[G0W0@ωB97X-D3(BJ)//ωB97X-D3(BJ)] gaseous BrCl, name: bromine monochloride (remark: not checked against measurements): ionization energy of occupied level 4, counted from the highest, degenerate levels grouped = 23.8 eV, ionization energy of occupied level 5, counted from the highest, degenerate levels grouped = 27.7 eV